crystal  system  theory  remark  log10 of an upper bound on the high-pressure rate constant in s⁻¹ (200 °C)  log10 of an upper bound on the high-pressure rate constant in s⁻¹ (300 °C)  log10 of an upper bound on the high-pressure rate constant in s⁻¹ (400 °C)
gas-phase reaction Ni(acac)2 → Ni(acac) + acac  acac: acetylacetonato  a collision-limit estimate on PBE0-D3(BJ)  not checked against measurements; a ground state's spin is unsure  -17.9  -11.0  -6.1
gas-phase reaction Rh(EtCp)(cod) → Rh(EtCp) + cod  cod: 1,5-cyclooctadiene  a collision-limit estimate on PBE0-D3(BJ)  not checked against measurements  -17.7  -10.8  -6.0
the gas-phase reaction FeF → Fe + F  -  a collision-limit estimate on r2SCAN-D4//PBE0-D3(BJ)  not checked against measurements; a ground state's spin is unsure  -39.1  -29.6  -23.0
gas-phase reaction GaH3 → GaH2 + H  -  a collision-limit estimate on PBE0-D3(BJ)  not checked against measurements  -18.8  -12.5  -8.1